We ran r2SCAN on the (111) surface of La2Pt3Ge (space group Pmm2) (ending in half a plane of Pt over PtGe and, on the other side, ending in half a plane of Pt over Pt and 2 La) and found that its mean surface energy is 1.02 J/m² and its mean tensile surface stress averaged over directions is 0.8 N/m.
When the LiNbO3-type MnSnO₃(112̄3) surface (top layer Sn, then O and, on the other side, top layer Mn, then O) is calculated with r²SCAN+U, the mean surface energy is 1.18 J/m² and the mean tensile surface stress averaged over directions is 2.1 N/m.
We ran r2SCAN on the (110) surface of Cu4Ge (space group I4/m) (ending in Ge over Cu and, on the other side, ending in Cu over Cu and Cu) and found that its mean surface energy is 1.46 J/m² and its mean tensile surface stress averaged over directions is 2.0 N/m.
When the (010) surface of Gd2RuB6 (space group Pbam) (ending in B over GdB and, on the other side, ending in B over B) is calculated with r2SCAN, the mean surface energy is 2.61 J/m² and the mean tensile surface stress averaged over directions is 1.8 N/m.
We ran r2SCAN on the hexagonal YIr₃B₂(101̄0) surface (space group No. 191) (top layer B, then 2 Ir and, on the other side, top layer YIr, then B) and found that its mean surface energy is 2.33 J/m² and its mean tensile surface stress averaged over directions is 1.4 N/m.
We ran r2SCAN on the cubic ordered W₀.₂₅Mo₀.₇₅(111) surface (space group No. 225) (top layer Mo, then Mo and W and, on the other side, top layer Mo, then W) and found that its mean surface energy is 3.33 J/m² and its mean tensile surface stress averaged over directions is 2.2 N/m.
When the tetragonal Nb₄FeSi(100) surface (space group No. 124) (top layer Si, then Nb and, on the other side, top layer Nb, then Nb and Fe) is calculated with r2SCAN, the mean surface energy is 2.67 J/m² and the mean tensile surface stress averaged over directions is 0.7 N/m.
When the trigonal YAgTe₂(101̄2) surface (space group No. 156) (top layer AgTe, then Y and, on the other side, top layer Te, then Y) is calculated with r²SCAN+rVV10, the mean surface energy is 0.42 J/m² and the mean tensile surface stress averaged over directions is 0.6 N/m.
We ran r2SCAN on the L12 CrPt₃(100) surface (top layer CrPt, then 2 Pt and CrPt and, on the other side, top layer 2 Pt, then CrPt) and found that its mean surface energy is 2.23 J/m² and its mean tensile surface stress averaged over directions is 1.8 N/m.
We ran r2SCAN on the (0001) surface of DyNiP (space group P63/mmc) (ending in Dy over Ni and, on the other side, ending in Ni over P) and found that its mean surface energy is 1.91 J/m² and its mean tensile surface stress averaged over directions is 1.8 N/m.
We ran r2SCAN on the Heusler Ni₂ZrIn(111) surface (top layer Zr, then Ni and, on the other side, top layer Ni, then In) and found that its mean surface energy is 1.92 J/m² and its mean tensile surface stress averaged over directions is 2.2 N/m.
When the (110) surface of PdP2 (space group C2/c) (ending in half a plane of P over Pd and, on the other side, ending in half a plane of P over P and Pd) is calculated with r2SCAN, the mean surface energy is 1.40 J/m² and the mean tensile surface stress averaged over directions is 1.3 N/m.
When the rhombohedral ZnCr₃(SO₄)₆(0001) surface (space group No. 146) (top layer Cr, then 3 O and, on the other side, top layer Zn, then 3 O) is calculated with r2SCAN, the mean surface energy is 0.83 J/m² and the mean tensile surface stress averaged over directions is -0.4 N/m.
When the (100) surface of Sr2YRh4Sn3 (space group P-4m2) (ending in SrYRh2Sn over SrRh2Sn2 and, on the other side, ending in SrRh2Sn2 over SrYRh2Sn) is calculated with r2SCAN, the mean surface energy is 1.08 J/m² and the mean tensile surface stress averaged over directions is 1.2 N/m.
We ran r2SCAN on the (11-20) surface of Zr6SnBi2 (space group P-62m) (ending in Zr over 2 Zr and, on the other side, ending in 2 Zr over SnBi2) and found that its mean surface energy is 1.43 J/m² and its mean tensile surface stress averaged over directions is 0.8 N/m.
When the tetragonal ThNi₂B₂C(001) surface (space group No. 139) (top layer B, then 2 Ni and, on the other side, top layer ThC, then B) is calculated with r2SCAN, the mean surface energy is 1.89 J/m² and the mean tensile surface stress averaged over directions is 1.4 N/m.
When the orthorhombic Y₄Rh₃Zn(011) surface (space group No. 47) (top layer Rh (out of YRh), then YZn and, on the other side, top layer Y (out of YRh), then YRh and YRh) is calculated with r2SCAN, the mean surface energy is 1.48 J/m² and the mean tensile surface stress averaged over directions is 0.5 N/m.
We ran r2SCAN on the orthorhombic Ca₂MnAlO₅(110) surface (space group No. 46) (top layer Mn, then CaO and, on the other side, top layer CaO, then 2 O) and found that its mean surface energy is 1.54 J/m² and its mean tensile surface stress averaged over directions is 0.7 N/m.
When the cubic Ba₃Ta₄O₁₂(310) surface (space group No. 229) (top layer BaTa₂O₂, then 4 O and, on the other side, top layer 4 O, then Ba₂Ta₂O₂) is calculated with r2SCAN, the mean surface energy is 1.26 J/m² and the mean tensile surface stress averaged over directions is 2.1 N/m.
When the (100) surface of K2Na(NH2)3 (space group P42/m) (ending in half a plane of K over 2 H) is calculated with r2SCAN, the mean surface energy is 0.28 J/m² and the mean tensile surface stress averaged over directions is 0.0 N/m.
We ran r2SCAN on the tetragonal Nd₁₀Au₃As₈O₁₀(001) surface (space group No. 87) (top layer Au₃As₈, then Nd and, on the other side, top layer Nd, then 4 Nd) and found that its mean surface energy is 1.38 J/m² and its mean tensile surface stress averaged over directions is 0.6 N/m.
We ran r2SCAN on the tetragonal Mn₃Co₄Si(001) surface (space group No. 139) (top layer 2 Mn, then 2 Co and, on the other side, top layer 2 Co, then MnSi) and found that its mean surface energy is 2.40 J/m² and its mean tensile surface stress averaged over directions is 2.7 N/m.
We ran r2SCAN on the (10-14) surface of 9R-BaRuO3 (space group R-3m) (ending in Ru over 2 O and, on the other side, ending in 2 O over Ba) and found that its mean surface energy is 0.99 J/m² and its mean tensile surface stress averaged over directions is 0.2 N/m.
We ran r²SCAN+rVV10 on the (010) surface of Nb3WSe2S6 (space group Imm2) (ending in Se over S and, on the other side, ending in 2 S over NbW) and found that its mean surface energy is 0.20 J/m², its cleavage energy is 24.7 meV/Å² and its mean tensile surface stress averaged over directions is 0.0 N/m.
We ran r2SCAN on the delta-NbN(331) surface (top layer Nb, then N and, on the other side, top layer N, then Nb) and found that its mean surface energy is 2.07 J/m² and its mean tensile surface stress averaged over directions is 0.5 N/m.
We ran r2SCAN on the hexagonal ordered Zr₂CTe₀.₅Se₀.₅(101̄1) surface (space group No. 187) (top layer Zr, then C and, on the other side, top layer Se, then Zr and C) and found that its mean surface energy is 1.63 J/m² and its mean tensile surface stress averaged over directions is 1.5 N/m.
When the cubic Ti₆AuGa(110) surface (space group No. 200) (top layer 2 Ti, then AuGa and, on the other side, top layer 2 Ti, then 2 Ti and AuGa) is calculated with r2SCAN, the mean surface energy is 2.16 J/m² and the mean tensile surface stress averaged over directions is 0.6 N/m.
When the orthorhombic Fe₃Ni₂Pd(001) surface (space group No. 65) (top layer Ni₂Pd, then 3 Fe and, on the other side, top layer 3 Fe, then Ni₂Pd) is calculated with r2SCAN, the mean surface energy is 2.35 J/m² and the mean tensile surface stress averaged over directions is 2.0 N/m.
When the (001) surface of Mn3CoB4 (space group Pm) (ending in Co over B and, on the other side, ending in Mn over B) is calculated with r2SCAN, the mean surface energy is 2.75 J/m² and the mean tensile surface stress averaged over directions is 0.4 N/m.
When the orthorhombic Sc₆Ru₅Si(010) surface (space group No. 65) (top layer Sc₂RuSi, then Sc₂Ru₂ and, on the other side, top layer Sc₂Ru₂, then Sc₂Ru₂) is calculated with r2SCAN, the mean surface energy is 1.83 J/m² and the mean tensile surface stress averaged over directions is 1.9 N/m.
When the monoclinic YVOSe₂(100) surface (space group No. 12) (top layer O, then Y and, on the other side, top layer Se, then Se and 2 V) is calculated with r2SCAN, the mean surface energy is 0.81 J/m² and the mean tensile surface stress averaged over directions is 0.4 N/m.
We ran r²SCAN+rVV10 on the (001) surface of CuTiSn2S5 (space group Cmc21) (ending in SnS over S and, on the other side, ending in S over Cu, S and Ti) and found that its mean surface energy is 0.39 J/m² and its mean tensile surface stress averaged over directions is -0.1 N/m.